DFT results

crystal	space group	system	theory	shortest distance between the two S atoms [Å]
ordered Pt₂AgSe₃.₅S₀.₅	C2, No. 5	dopants close together	r2SCAN	3.191
Ru₇SSi₈	P1, No. 1	large pair separation	r2SCAN	3.399
Sc13Ag13S2O24	R-3	middle pair	HSE06	4.253
In₇Al₂₈As₁₂S₂Sb₂₁	P1, No. 1	dopants close together	r2SCAN	5.195
Pt5Se7STe2	P-1	close pair	r2SCAN+D3(BJ)	3.153